Simulation summary

1. amorphous InGaZnO₄ cooled from the melt at 3 K/ps, O atom (bonded to 2 In and 1 Zn; 3.79 Å from the defect) at an O vacancy holding one H (charge -1; as H on metal; the missing O was bonded to 2 Ga and 2 Zn; nearest metals Zn at 1.3 Å, Zn at 1.6 Å, Ga at 2.3 Å, In at 2.8 Å and Ga at 3.2 Å): HSE06 on r²SCAN geometries (remark: such values missed their lab check; a learned potential made the glass; it may ionize in a larger cell; metals trap two of the electrons, and in HSE06 such forms are almost never as stable as charge +1) C_Q(¹⁷O) 5.04 MHz